Computed values

Crystal & Space group & System & Functional & Remark & e²qQ/h for ¹¹B [MHz] & net spin within the atom's Voronoi cell [electrons] \\
\hline
boron nitride (BN) & No. 216 & B_N center, charge +1, spin 1/2, about Cs symmetry, nucleus: B with 4 N at 1.55 to 1.57 Å, 4.0 Å from the atom with the most spin, mean of 2 alike & r2SCAN on HSE06 geometries & the ground state is unsure & 0.31 & 0.012 \\